Computed values

| Crystal | System | Method | Remark | IE shift vs. bare film (from bulk E$_{v}$, avg. of both faces) [eV] |
|---|---|---|---|---|
| unsupported (0001) film of hexagonal (P-3m1) La$_{2}$O$_{3}$, 4 cation layers thick | indexed on a 3.9 × 3.9 × 6.1 Å cell, 2×2 cell, with 1 H2O taken up on each face per 53 Å² cell | one-shot HSE06 on r2SCAN+rVV10 orbitals and geometries | not checked against measurements; it may have no barrier to the lower form; sensitive to the arrangement of H; only metastable | -0.61 |
| unsupported 6-cation-layer (011) slab cleaved from ferroelectric o-ZrO$_{2}$ (Pca21) | polar axis c, with 3 H2O taken up on each face and 1 × (H⁺ taken off on the positive face and H⁺ added on the negative face) per 38 Å² cell | HSE06 on r2SCAN+rVV10 geometries | not checked against measurements; the bare film is only metastable; some molecules are loosely bound and turn easily; sensitive to the arrangement of H | 0.00 |
| a free-standing (201) film of 8 cation layers cut from antipolar orthorhombic (Pbca) HfO2 | indexed on a 10.0 × 5.2 × 5.0 Å cell, with 3 H2O taken up on each face per 74 Å² cell | one-shot HSE06 on r2SCAN+rVV10 orbitals and geometries | not checked against measurements; sensitive to the arrangement of H | 0.68 |